Ca3In2P4(010) surface (Pnnm, orthorhombic), terminated by Ca over P by r2SCAN meta-GGA → shift of the outer Ca atoms toward the vacuum, relative to the slab midplane -0.25 Å